{"formula": "MnNiS4", "sg": "#74", "case": "nitrogen dopant on a sulfur site (N_S) (next to 2 Mn and 1 Ni), with 6.25% nitrogen", "xc": "PBEsol+DMFT", "remark": "not the ground state", "largest long-lived d-shell local moment in the paramagnetic state [μ_B]": 2.871, "instantaneous d-shell moment (maximum over sites) [μ_B]": 3.156}
{"formula": "Mo3VSe8", "sg": "#187", "xc": "PBEsol+DMFT", "largest long-lived d-shell local moment in the paramagnetic state [μ_B]": 0.589, "instantaneous d-shell moment (maximum over sites) [μ_B]": 1.877}
{"formula": "Co7Ni2", "sg": "#162", "case": "(0001) surface plane, 12.0 Å thick layer", "xc": "PBEsol+DMFT", "largest long-lived d-shell local moment in the paramagnetic state [μ_B]": 1.137, "instantaneous d-shell moment (maximum over sites) [μ_B]": 1.727, "effective mass enhancement": 2.662}
{"formula": "Mg3NiO4", "sg": "#65", "xc": "PBEsol+DMFT", "largest long-lived d-shell local moment in the paramagnetic state [μ_B]": 1.886, "instantaneous d-shell moment (maximum over sites) [μ_B]": 1.914}
{"formula": "Cs2FeNiC6N6", "sg": "#225", "case": "neutral nitrogen-site vacancy (V_N), periodic cell with 32 atoms", "xc": "PBEsol+DMFT", "largest long-lived d-shell local moment in the paramagnetic state [μ_B]": 1.842, "instantaneous d-shell moment (maximum over sites) [μ_B]": 1.913}
{"formula": "Nb4VSn2", "sg": "#166", "xc": "PBEsol+DMFT", "largest long-lived d-shell local moment in the paramagnetic state [μ_B]": 1.185, "instantaneous d-shell moment (maximum over sites) [μ_B]": 2.230, "effective mass enhancement": 1.777}
{"formula": "lithium niobite (LiNbO2)", "case": "ruthenium dopant on a lithium site (Ru_Li), 1 out of 8", "xc": "PBEsol+DMFT", "largest long-lived d-shell local moment in the paramagnetic state [μ_B]": 0.833, "instantaneous d-shell moment (maximum over sites) [μ_B]": 1.143}
{"formula": "YNiZnSi2", "sg": "I-4m2", "case": "(100) surface, 5.9 Å film", "xc": "PBEsol+DMFT", "largest long-lived d-shell local moment in the paramagnetic state [μ_B]": 0.075, "instantaneous d-shell moment (maximum over sites) [μ_B]": 0.980, "effective mass enhancement": 1.099}
{"formula": "CrGaSe3", "sg": "#2", "case": "aluminum dopant on a gallium site (Al_Ga), 1 out of 6", "xc": "PBEsol+DMFT", "largest long-lived d-shell local moment in the paramagnetic state [μ_B]": 3.249, "instantaneous d-shell moment (maximum over sites) [μ_B]": 3.447}
{"formula": "LiLaRhSi2", "sg": "F222", "xc": "PBEsol+DMFT", "largest long-lived d-shell local moment in the paramagnetic state [μ_B]": 0.090, "instantaneous d-shell moment (maximum over sites) [μ_B]": 1.173, "effective mass enhancement": 1.054}
{"formula": "Heusler Zr2TiAl", "case": "(110) surface plane, 9.5 Å thick layer", "xc": "PBEsol+DMFT", "largest long-lived d-shell local moment in the paramagnetic state [μ_B]": 1.057, "instantaneous d-shell moment (maximum over sites) [μ_B]": 1.884, "effective mass enhancement": 1.594}
{"formula": "VZn7", "sg": "Fm-3m", "xc": "PBEsol+DMFT", "largest long-lived d-shell local moment in the paramagnetic state [μ_B]": 1.422, "instantaneous d-shell moment (maximum over sites) [μ_B]": 2.460}
{"formula": "ZrNiSi", "sg": "#129", "xc": "PBEsol+DMFT", "largest long-lived d-shell local moment in the paramagnetic state [μ_B]": 0.108, "instantaneous d-shell moment (maximum over sites) [μ_B]": 0.999, "effective mass enhancement": 1.225}
{"formula": "Mn3Sb", "case": "(111) surface slab, about 9 Å thick, with rhodium in place of the outermost manganese", "xc": "PBEsol+DMFT", "largest long-lived d-shell local moment in the paramagnetic state [μ_B]": 2.732, "instantaneous d-shell moment (maximum over sites) [μ_B]": 3.116}
{"formula": "Mn2Ga2Si", "sg": "P-3m1", "xc": "PBEsol+DMFT", "largest long-lived d-shell local moment in the paramagnetic state [μ_B]": 1.703, "instantaneous d-shell moment (maximum over sites) [μ_B]": 2.493, "effective mass enhancement": 3.763}
{"formula": "CuMnTe2", "sg": "#115", "case": "cadmium dopant on a manganese site (Cd_Mn), with 25% cadmium", "xc": "PBEsol+DMFT", "largest long-lived d-shell local moment in the paramagnetic state [μ_B]": 4.169, "instantaneous d-shell moment (maximum over sites) [μ_B]": 4.242}
{"formula": "MnFeCoPd8", "sg": "#8", "xc": "PBEsol+DMFT", "largest long-lived d-shell local moment in the paramagnetic state [μ_B]": 4.035, "instantaneous d-shell moment (maximum over sites) [μ_B]": 4.121}
{"formula": "ScTiMn4", "sg": "#216", "case": "tantalum dopant on a scandium site (Ta_Sc), 1 out of 4", "xc": "PBEsol+DMFT", "largest long-lived d-shell local moment in the paramagnetic state [μ_B]": 0.804, "instantaneous d-shell moment (maximum over sites) [μ_B]": 2.201}
{"formula": "CrRh2", "sg": "#189", "xc": "PBEsol+DMFT", "largest long-lived d-shell local moment in the paramagnetic state [μ_B]": 0.698, "instantaneous d-shell moment (maximum over sites) [μ_B]": 2.252, "effective mass enhancement": 1.399}
{"formula": "Ir3NiB3", "sg": "#148", "case": "selenium dopant on a boron site (Se_B), with 8.33% selenium", "xc": "PBEsol+DMFT", "largest long-lived d-shell local moment in the paramagnetic state [μ_B]": 0.092, "instantaneous d-shell moment (maximum over sites) [μ_B]": 1.052}
{"formula": "RuCoNi2Al4", "sg": "#123", "xc": "PBEsol+DMFT", "largest long-lived d-shell local moment in the paramagnetic state [μ_B]": 0.353, "instantaneous d-shell moment (maximum over sites) [μ_B]": 1.351}
{"formula": "TaPd2", "sg": "#71", "case": "(010) surface plane, 5.8 Å thick layer", "xc": "PBEsol+DMFT", "largest long-lived d-shell local moment in the paramagnetic state [μ_B]": 0.025, "instantaneous d-shell moment (maximum over sites) [μ_B]": 0.837, "effective mass enhancement": 1.017}
{"formula": "VMn3Se6", "sg": "#146", "xc": "PBEsol+DMFT", "remark": "not the ground state", "largest long-lived d-shell local moment in the paramagnetic state [μ_B]": 3.231, "instantaneous d-shell moment (maximum over sites) [μ_B]": 3.479}
{"formula": "BaCuTeO6", "sg": "#149", "case": "(11-20) surface plane, 5.1 Å thick layer", "xc": "PBEsol+DMFT", "largest long-lived d-shell local moment in the paramagnetic state [μ_B]": 0.041, "instantaneous d-shell moment (maximum over sites) [μ_B]": 0.816, "effective mass enhancement": 1.012}
{"formula": "Hf2Ti2Cr3N7", "sg": "#160", "case": "carbon dopant on a nitrogen site (C_N) (site 6 of 7), with 14.3% carbon", "xc": "PBEsol+DMFT", "largest long-lived d-shell local moment in the paramagnetic state [μ_B]": 2.170, "instantaneous d-shell moment (maximum over sites) [μ_B]": 2.611}
{"formula": "Mn3SnC", "sg": "#221", "case": "chlorine dopant on a carbon site (Cl_C), 1 out of 7", "xc": "PBEsol+DMFT", "largest long-lived d-shell local moment in the paramagnetic state [μ_B]": 1.301, "instantaneous d-shell moment (maximum over sites) [μ_B]": 2.296}
{"formula": "Rh2Ni2AsP", "sg": "#99", "case": "neutral rhodium-on-arsenic antisite defect (Rh_As), periodic cell with 24 atoms", "xc": "PBEsol+DMFT", "largest long-lived d-shell local moment in the paramagnetic state [μ_B]": 0.538, "instantaneous d-shell moment (maximum over sites) [μ_B]": 1.347}
{"formula": "Cr3Fe3GeAs2", "sg": "#189", "xc": "PBEsol+DMFT", "largest long-lived d-shell local moment in the paramagnetic state [μ_B]": 2.324, "instantaneous d-shell moment (maximum over sites) [μ_B]": 2.908}
{"formula": "Rh2NiSn", "sg": "#225", "case": "(110) surface plane, 8.6 Å thick layer", "xc": "PBEsol+DMFT", "largest long-lived d-shell local moment in the paramagnetic state [μ_B]": 0.718, "instantaneous d-shell moment (maximum over sites) [μ_B]": 1.179, "effective mass enhancement": 2.021}
{"formula": "cubic CrN", "xc": "PBEsol+DMFT", "remark": "not the ground state", "largest long-lived d-shell local moment in the paramagnetic state [μ_B]": 2.648, "instantaneous d-shell moment (maximum over sites) [μ_B]": 2.902}
{"formula": "La2Ni4GeP3", "sg": "Cmm2", "xc": "PBEsol+DMFT", "largest long-lived d-shell local moment in the paramagnetic state [μ_B]": 0.052, "instantaneous d-shell moment (maximum over sites) [μ_B]": 0.990}
{"formula": "RuIrCo", "sg": "#107", "xc": "PBEsol+DMFT", "largest long-lived d-shell local moment in the paramagnetic state [μ_B]": 0.501, "instantaneous d-shell moment (maximum over sites) [μ_B]": 1.591}